InGaZnO4 in a low-density amorphous state at 5.53 g/cm³, O atom (neighbours Zn at 1.93 Å (which has 3 O), Zn at 1.98 Å (4 O), Zn at 2.07 Å (5 O), In at 2.41 Å (6 O); 4.96 Å from the defect) at an O vacancy holding one H (charge 0; as H on metal; the missing O was bonded to 3 In and 1 Ga; nearest metals Ga at 1.9 Å, In at 2.6 Å, In at 2.6 Å, In at 3.2 Å and Ga at 3.2 Å); DFT (r2SCAN) (remark: not checked against measurements; a learned potential made the glass; this form is never the stable one in HSE06); isotropic ¹⁷O hyperfine coupling: -24.6 MHz; principal ¹⁷O hyperfine value (smallest in size): -10.0 MHz; principal ¹⁷O hyperfine value (middle in size): -10.2 MHz; principal ¹⁷O hyperfine value (largest in size): -53.5 MHz